the reaction Ru(MeCp)2* → Ru(cyclo[C(CH2)CHCHCHCH])(MeCp)* + H* on Ru(0001) precovered with 7.5 CO per nm² (1.59 nm² cell) was studied in rev-vdW-DF2 (remark: this method missed its lab check on clean surfaces' barriers; any barrier to entering the layer is left out), where its energy of the transition state relative to the gas-phase reactant equals -1.40 eV.
the reaction N2H4* → NH2NH* + H* on Rh(211) precovered with 5.6 Cl per nm² (1.07 nm² cell) was studied in r2SCAN+rVV10//rev-vdW-DF2 (remark: the same calculation in rev-vdW-DF2 missed its lab check on clean surfaces' barriers; the layer rearranges into a higher form than its reference, and a lower one may exist; any barrier to entering the layer is left out; the slab's lower magnetic state isn't used), where its energy of the transition state relative to the gas-phase reactant equals -0.98 eV.
Within rev-vdW-DF2, the reaction CoCp(CO)2* → Co(cyclo[CCHCHCHCH])(CO)2* + H* on Co/Si-terminated CoSi(100) precovered with 1.9 (Cp) per nm² (periodic surface cell of 1.56 square nanometres) (remark: this method missed its lab check on clean surfaces' barriers) is found to have an energy of the transition state relative to the gas-phase reactant of -1.66 eV and an energy of the transition state less that on the clean surface, both relative to the gas of 0.45 eV.
Within RPBE//rev-vdW-DF2, the reaction Al(C2H5)2(Cp)* → Al(C2H5)2* + (Cp)* on Al/Ru-terminated RuAl(110) is found to have an energy of the transition state relative to the gas-phase reactant of -0.78 eV.
Within r2SCAN+rVV10//rev-vdW-DF2, the reaction Ir(C2H4)2(Cp)* → Ir(C2H4)2* + (Cp)* on Ir(111) precovered with 5.6 NH per nm² (periodic surface cell of 1.61 square nanometres) (remark: the same calculation in rev-vdW-DF2 missed its lab check on clean surfaces' barriers; counts from the reactant's rearranged layer; the search may have missed a lower arrangement of the layer; a lower path, on which other bonds change too, may exist; the saddle is mainly another motion than the bond's breaking) is found to have an energy of the transition state relative to the gas-phase reactant of 0.70 eV.
Within RPBE//rev-vdW-DF2, Mo((CH3)3CN)2Cl2* → Mo((CH3)3CN)Cl2* + (CH3)3CN* on Mo(110) with 6.8 Cl nm⁻² preadsorbed (periodic surface cell of 1.75 square nanometres) is found to have an energy of the transition state relative to the gas-phase reactant of 2.77 eV and an energy of the transition state less that on the clean surface, both relative to the gas of 4.34 eV.
Within rev-vdW-DF2, the reaction Cu(Me-amd)* → Cu(CH3NC(CH3)NCH2)* + H* on Al-terminated θ-CuAl2(001) precovered with 2.2 Me-amd per nm² (1.83 nm² cell, Me-amd: N,N'-dimethylacetamidinate) (remark: this method missed its lab check on clean surfaces' barriers; the layer has a lower arrangement that the search missed; the surface itself rearranges; the layer rearranges into a higher form than its reference, and a lower one may exist; any barrier to entering the layer is left out) is found to have an energy of the transition state relative to the gas-phase reactant of -2.26 eV.
Within RPBE//rev-vdW-DF2, the reaction Al(dmap)I2* → Al(dmap)I* + I* on Al/Ni-terminated NiAl(110) (dmap: 1-dimethylamino-2-propoxide) (remark: the barrier may be too low, as DFT didn't follow the whole path) is found to have an energy of the transition state relative to the gas-phase reactant of 0.24 eV.
the reaction Ti(CH3)2Cp2* → Ti(CH3)2(Cp)* + (Cp)* on Si-terminated C54-TiSi2(111) precovered with 8.8 Si per nm² (periodic surface cell of 1.82 square nanometres) was studied in optB88-vdW//rev-vdW-DF2 (remark: the same calculation in rev-vdW-DF2 missed its lab check on clean surfaces' barriers; the search may have missed a lower arrangement of the layer), where its energy of the transition state relative to the gas-phase reactant equals 0.51 eV.
the reaction SiCl4* → SiCl3* + Cl* on Ni-terminated δ-Ni2Si(100) (axes b < a < c) precovered with 13.4 Si per nm² (1.05 nm² cell) was studied in RPBE//rev-vdW-DF2 (remark: the saddle is mainly another motion than the bond's breaking), where its energy of the transition state relative to the gas-phase reactant equals 1.06 eV.
the reaction RhCl(CO)2* → RhCl(CO)* + CO* on Si-terminated MnP-type RhSi(011) (b < a < c) with 12.6 Si per nm² preadsorbed (periodic surface cell of 1.58 square nanometres) was studied in r2SCAN+rVV10//rev-vdW-DF2 (remark: the same calculation in rev-vdW-DF2 missed its lab check on clean surfaces' barriers; the search may have missed a lower arrangement of the layer; only an estimate, as no saddle converged), where its energy of the transition state relative to the gas-phase reactant equals -2.25 eV and its energy of the transition state less that on the clean surface, both relative to the gas equals 1.03 eV.
the reaction Co(CO)4* → Co(CO)3* + CO* on Al/Co-terminated CoAl(110) precovered with 3.3 C2H5 per nm² (periodic surface cell of 0.91 square nanometres) was studied in r2SCAN+rVV10//rev-vdW-DF2 (remark: the same calculation in rev-vdW-DF2 missed its lab check on clean surfaces' barriers; the barrier may be too high, as the path starts above the reactants' lowest state; the slab's lower magnetic state isn't used), where its energy of the transition state relative to the gas-phase reactant equals -3.43 eV.